Computed values

Crystal; Space group; Case; Method; Remark; Result; measured
fluorinated m-ZrO₂(001), 7.5 bridging F nm⁻², after an uptake of 0.9 HF nm⁻²; -; 1.07 nm² slab cell; HSE06//r2SCAN+rVV10; -; shift of the vacuum level from the unmodified surface, relative to the potential deep in the slab 0.07 eV; -
alpha-Ta2C; P-3m1; -; r2SCAN+rVV10//rev-vdW-DF2; not checked against measurements; formation enthalpy -0.71 eV atom⁻¹; formation enthalpy = -197.5 kJ/mol (298 K)
CH3CH(C)NCHCNCCH2 adsorbed on Ni(111); -; -; RPBE//rev-vdW-DF2; the same calculation in rev-vdW-DF2 missed its lab check; formation energy w.r.t. CH₄(g) + NH₃(g) + H₂(g) 12.35 eV; -
threefold-coordinated As with a dangling bond (bonded to three Ga) near the HfO₂/GaAs(110) interface; -; 1.2 Å into the GaAs from interface 2, the lower (110) face of GaAs against HfO2, total charge +1, reaction: As-H + H in a bond of the channel → bare As + H2; HISS; "one path at one site in one model; the bonds that change differ from those named; the H2 is bound to the site; a doubtful saddle; no saddle lies above both ends; a lower spin state wasn't relaxed; not checked against measurements"; barrier for the forward reaction 2.26 eV; -
amorphous SiO₂ surface bearing 4.1 OH groups per nm²; -; methoxytrimethylsilane adsorbed, lateral cell area 1.45 nm², under 10 Pa of gas; transition-state theory on r2SCAN+rVV10; "not checked against measurements; one patch of a glass that a learned potential made; the slab has a lower form"; log10(equilibrium coverage) of the molecularly adsorbed species at 250 °C, as a fraction of sites and with reactions neglected -4.8; -
bixbyite In2O3; Ia-3; vacancy of In, charge +2, spin 3/2, on the In site with 6 O at a mean 2.19 Å, about C2 symmetry, nucleus: In with 6 O at 2.15 to 2.24 Å, 4.79 Å from the atom with the most spin; r2SCAN on HSE06 geometries; "a lower, rearranged state exists; the state is in doubt; the ground state is unsure"; integrated spin magnetization in the atom's Voronoi volume 0.000 electrons; -
bare tungsten(110); -; full inhibitor layer of butylphosphonic acid (bound by BuPO3H2 → PC4H10O3* + ½ H2), 5.4 molecules per nm² in a 1.48 nm² surface cell; r2SCAN+rVV10; "this method missed its lab check on layers' densities and losses; its electronic state is in doubt"; "mean reaction energy, ΔE_rxn, per molecule -2.98 eV; reaction energy of re-inserting the least stable molecule into the layer -2.58 eV"; -
Cl on O's site in a stack of amorphous Al2O3 between W(110) electrodes with 6.2 more O per nm²; -; 1.8 Å from the electrode's outer plane at interface 1, at a site bonded to 1 Al + 3 W, 8.8×10¹³ per cm²; LAK; "one site in one model; the defect moves or rebonds away from this site; includes a wider rearrangement of the stack; not checked against measurements"; formation energy with the electron reservoir at the electrode Fermi level and Cl₂ and O₂ molecules as the atomic reservoirs 3.83 eV; -
aqueous equilibrium [WO3(OH)]⁻ + C2H2O4 ⇌ [WO2(C2O4)(OH)(H2O)]⁻; -; ligand, in any protonation state: oxalate; PBE0-D3(BJ)/SMD//B3LYP-D4 with 12 explicit outer waters; "not checked against measurements, and ωB97M-V/SMD's mean absolute error on binding constants is 1.8 log units; a structure keeps a stray imaginary mode"; log10 equilibrium constant (25 °C) 8.6; -
HI adsorbed on Co/Si-terminated CoSi2(110); -; -; rev-vdW-DF2; some starts fell apart, so it may be short-lived; "ZPE change on adsorption 0.03 eV; q_Bader(ads) 0.11 e; work function change upon adsorption at one adsorbate per 1.21 nm² -0.47 eV; wavenumber of the stiffest harmonic adsorbate mode 2065 cm-1"; -
wurtzite-type AlN containing O at 6.25% of anion sites and charge-balancing cation vacancies at 2.08% of cation sites; -; (0001) film at +2% biaxial strain, Al47N45O3 cell, single domain; r2SCAN+rVV10; this method missed its lab check; d33,eff of a clamped film along the film normal 6.14 pm/V; -
Si-terminated ZrSi₂(021) with one Zr atom 4.3 Å below the surface replaced by Al; -; axes c < a < b; BEEF-vdW on rescaled rev-vdW-DF2 geometries; "the same calculation in rev-vdW-DF2 missed its lab check on pure metals; reference state: metastable, as a structure with a displaced host atom lies lower"; impurity segregation energy, E(this site) − E(same site type 4.6 Å deep) 0.10 eV; -
gaseous RuMe2⁺; -; quartet, cation of: dimethylruthenium; ωB97M-V//ωB97X-D3(BJ); the doublet is spin-contaminated, so the true gap may differ much; doublet-state electronic energy with respect to the quartet state 0.37 eV; -
gaseous Fe(PF3); -; name: (trifluorophosphine)iron; r2SCAN-D4//ωB97X-D3(BJ); "not checked against measurements; a ground state's spin is unsure"; "IP_vert 6.96 eV; adiabatic IP 6.86 eV; VEA 0.79 eV; adiabatic electron affinity 1.02 eV"; -
amorphous Si₃N₄ with 4.3 NH₂ and 4.3 NH per 100 Å² of surface; -; inhibitor layer of methanethiol (bound by MeSH + NH2* → CH3S* + NH3), in-plane cell area 1.16 nm²; HSE06-D3(BJ)//r2SCAN+rVV10; "r2SCAN+rVV10 missed its lab check on layers' densities and losses; one patch of a glass that a learned potential made; the slab has a lower form; this layer may not form"; "incremental reaction energy per molecule from 0 to 0.9 molecules per nm² -0.36 eV; incremental reaction energy per molecule from 0.9 to 1.7 molecules per nm² -0.28 eV; incremental reaction energy per molecule from 1.7 to 2.6 molecules per nm² -0.21 eV; incremental reaction energy per molecule from 2.6 to 3.4 molecules per nm² -0.09 eV; incremental reaction energy per molecule from 3.4 to 4.3 molecules per nm² 0.39 eV"; -
second transition state in the aqueous cleavage of the Si-O bond of SiF2-O in the ring SiF2O(SiH2O)4 (a cluster model of SiO2) by water; -; "3 further explicit waters, in pure water, associative path; at this point: H transfer"; B3LYP-D4/C-PCM; -; "Si–O distance to the leaving group 1.658 Å; magnitude of the imaginary vibrational frequency 330 cm-1"; -
amorphous indium gallium zinc oxide (In:Ga:Zn = 1:3:6 in atomic ratio) with interstitial oxygen; -; -; HSE06 (relaxed in HSE06); "a learned potential made the glass; not checked against measurements, and a related check on crystals missed"; "σ[ε(0/-2)], site-to-site 0.12 eV; σ[ε(0/-1)], site-to-site 0.20 eV; σ[ε(-1/-2)], site-to-site 0.24 eV; RMS deviation of E(0/-2) − EV from its site average 0.22 eV; RMS deviation of E(0/-1) − EV from its site average 0.26 eV; RMS deviation of E(-1/-2) − EV from its site average 0.32 eV"; -
β2(2×4) reconstruction of otherwise bare GaAs(001); -; "reaction H2(g) + CH3* → H* + CH4(g) (exchange with a surface group; the molecule's H atom bonds to the surface group's C atom, and the rest of the molecule stays on the surface) at a surface Ga atom at the trench's edge, H adsorbed on a neighbouring As atom, 2.55 nm² slab cell"; transition-state theory on RPBE//r2SCAN+rVV10; not checked against measurements; "log10 of the reaction rate per free site in s⁻¹ from the gas at 1 Torr and 400 °C -13.9; log10 of the reaction rate per free site in s⁻¹ from the gas at 1 Torr and 550 °C -10.6; log10 of the reaction rate per free site in s⁻¹ from the gas at 1 Torr and 700 °C -8.4"; -
pristine TiN(100); -; "reaction Ru(chd)(CO)3 → C9H7O3Ru* + H* (by C-H scission, on the surface's metal atoms; Ru(chd)(CO)3 = tricarbonyl(1,3-cyclohexadiene)ruthenium) at a full inhibitor layer of butanethiol (bound by BuSH → C4H9S* + ½ H2; 5.6 per nm²), less one molecule per cell,, in-plane cell area 1.78 nm²"; optB88-vdW//r2SCAN+rVV10; "not checked against measurements; from a constrained structure, not a true saddle; the reference layer relaxed to a lower form"; "ETS relative to the separated reactants 2.58 eV; activation energy from the adsorbed state 3.28 eV; transition-state destabilization by the inhibitor (positive if raised), inhibited minus uninhibited surface at their respective best sites 2.74 eV"; -
NaTl; Cmcm; axes c < b < a; r²SCAN; -; "length of lattice vector a 9.579 Å; b 7.944 Å; lattice parameter c 6.184 Å"; -
nickel at the coincidence-lattice interface of copper (111) with the titanium-terminated (111) face of TiN; -; most open Cu site substituted (one solute per 0.66 nm²), 4:3 commensurate cells, misorientation 30°, TiN strains -2.4% and -2.4%; r²SCAN; "not checked against measurements; an idealized interface, with no sites tried inside the TiN"; segregation energy ΔE_seg from a bulk Cu substitutional site (negative if bound) -0.24 eV; -
Ni₂ZrSi₂; I4/mmm; relaxed using the r2SCAN functional; r2SCAN + SOC; -; "ballistic conductance per unit area across the (001) plane 0.903 ×10¹⁵ S/m²; ballistic conductance per unit area across the (100) plane 0.698 ×10¹⁵ S/m²; ballistic conductance per unit area across the (110) plane 0.670 ×10¹⁵ S/m²; ballistic conductance per unit area across the (101) plane 0.745 ×10¹⁵ S/m²; ballistic conductance per unit area across the (111) plane 0.681 ×10¹⁵ S/m²"; -
gas-phase reaction e + CHClBrI → CHBrI + Cl⁺ + 2e; -; -; r2SCAN-D4//ωB97X-D3(BJ); -; thermochemical threshold at 0 K 16.01 eV; -
N on O's site in amorphous Ga-Zn oxide (Ga:Zn = 1:1); -; at an O site originally bonded to Ga at 1.79 Å, Zn at 1.90 Å, Zn at 1.95 Å, Fermi level at the conduction band minimum, against ½N2 and ½O2; HSE06 (relaxed in HSE06); "a learned potential made the glass; not checked against measurements, and a related check on crystals missed; one site in one model"; "formation energy in charge state 0 4.56 eV; formation energy in charge state -1 3.56 eV"; -
bilayer of a-Al₂O₃ on top of a-InGaZn₄O₇; -; model's 3 O atoms bonded to two Zn and one Ga in the amorphous InGaZn4O7 in a stack; PBEsol on HSE06 geometries; "atoms' shifts narrowly missed their lab check; one small model of the interface"; "⟨ΔEB⟩ of O 1s (initial state, zero at the mean line inside the amorphous InGaZn₄O₇) -0.38 eV; lower end of the range of initial-state O 1s binding energy shifts from the average line inside the amorphous InGaZn₄O₇ -0.61 eV; maximum initial-state O 1s core-level shift relative to the mean line inside the amorphous InGaZn₄O₇ -0.27 eV"; -
bare ruthenium(0001); -; "reaction [C4H10O3P]H* + HfCl4 → [C4H10O3P]HfCl3* + HCl at a full inhibitor layer of butylphosphonic acid (bound by BuPO3H2 → PC4H10O3* + ½ H2; 5.7 per nm²), in-plane cell area 1.57 nm²"; optB88-vdW//r2SCAN+rVV10; "not checked against measurements; a chelated product may be lower; the reference layer relaxed to a lower form; the separated products may be too high"; overall reaction energy, separated reactants to separated products 1.48 eV; -
2H-stacked MoSe₂ (P63/mmc) in which phosphorus substitutes for 1.56% of the selenium atoms (impurity density 5.0×10²⁰ cm⁻³); -; periodically doped bulk layered solid, neutral dopants, cell held at the pristine r2SCAN+rVV10 size and shape, no spin-orbit interaction; TASK on r2SCAN+rVV10 geometries; not checked against measurements; "unfolded spectral weight at the Fermi level 57 %; projection of the band onto P atoms at the Fermi surface 9.7 %; site-projected band weight at the Fermi surface (replaced atom, before doping) 0.5 %"; -
sapphire (alumina); -; S at the O position (SO), charge 0, atom: O with 4 Al at 1.80 to 2.04 Å, 3.8 Å from the defect; HSE06 ΔSCF on r2SCAN geometries; such values missed their lab check; O 1s BE shift vs. pristine crystal 0.34 eV; -
ruthenium monosilicide; Pm-3m; Ni at the Ru position (NiRu); LAK + defect scattering theory; not checked against measurements; specific residual resistivity (dilute limit) 3.10 μΩ cm per at.%; -
amorphous In-Ga-Zn oxide (In:Ga:Zn = 3:1:1); -; "In atom (bonded to 5 O; 3.66 Å from the defect) at an O vacancy holding one H (charge +1; as H on metal; the missing O was bonded to 2 In and 1 Zn; nearest metals In at 1.9 Å, In at 2.2 Å, Zn at 3.0 Å, Ga at 3.2 Å and In at 3.7 Å)"; LAK on r2SCAN geometries; "such values missed their lab check, which had only other elements; a learned potential made the glass; includes a lasting rearrangement of the glass"; ¹¹⁵In NQCC (C_Q) -265 MHz; -
w-AlN:Gd with Gd at 8.33% of cation sites; -; (0001)-oriented film at -1% biaxial strain, single Al₄₄Gd₄N₄₈ special quasirandom structure, monodomain; LDA; not checked against measurements; "elastic stiffness constant C11 359 GPa; elastic stiffness constant C12 155 GPa; elastic stiffness constant C13 123 GPa; elastic stiffness constant C33 345 GPa; elastic stiffness constant C44 96 GPa"; -
otherwise H-covered Si(110); -; band of the Si-H stretch of SiH bonded to three Si (2 modes per cell) at the reacting site before the step SiH3Cl(g) → SiH3* + Cl* (at two bonded surface atoms (bare Si and bare Si)), 1.3 nm² cell; rev-vdW-DF2; -; average interatomic distance in the bonds that stretch 1.507 Å; -